Computed values

a-HfO2 slab with 6.7 surface OH per nm², reaction O-[C6H15Si]* + Hf(NMe2)4 → O-Hf(NMe2)3* + [C6H15Si]NMe2 (Hf(NMe2)4 = tetrakis(dimethylamido)hafnium) at a full inhibitor layer of butyl(dimethylamino)dimethylsilane (bound by SiMe2(nBu)(NMe2) + H* → SiC6H15* + C2H7N; 2.5 per nm²), A = 1.19 nm², P = 10 Pa | transition-state theory on ωB97M-V//r²SCAN+rVV10 (remark: not checked against measurements; from a constrained structure, not a true saddle; one patch of a glass that a learned potential made; the final products' energy is unknown; with estimated vibrations) | log10 of the net rate per site in s⁻¹, ignoring competing reactions (150 °C): -47.5 | log10 of the net rate per site in s⁻¹, ignoring competing reactions (250 °C): -39.9 | log10 of the net rate per site in s⁻¹, ignoring competing reactions (350 °C): -34.8
α-cristobalite SiO2(101) surface with 4.9 Cl atoms per nm², reaction RuO4 → RuO4 (which only trades O with the surface, and is left with no bond to it), A = 1.63 nm², P = 10 Pa | transition-state theory on ωB97M-V//r²SCAN+rVV10 (remark: r2SCAN+rVV10 missed its lab check on sticking probabilities; a product has no bond to the surface, and might desorb; its electronic state is in doubt; other bonds change too; with estimated vibrations) | log10 of the net rate per site in s⁻¹, ignoring competing reactions (150 °C): -29.9 | log10 of the net rate per site in s⁻¹, ignoring competing reactions (250 °C): -24.1 | log10 of the net rate per site in s⁻¹, ignoring competing reactions (350 °C): -20.2 | log10 of the net rate per site in s⁻¹, ignoring competing reactions (450 °C): -17.4